First-principles data

- TiN(111) with a complete O monolayer at the would-be N positions and 1/3 ML of H bound to O, surface Ti atom (bonded to 3 O, and to O of the adsorbate; 0.6 Å above the adsorbate-free surface's top heavy atom) beside adsorbed atomic O, coverage 1.08 per nm²: r2SCAN+rVV10 (remark: an idealized termination; a bond of the surface opens) smallest bond length d(Ti–O) 1.81 Å, longest Ti–O bond length 1.85 Å, bond length between surface Ti and adsorbate O 1.82 Å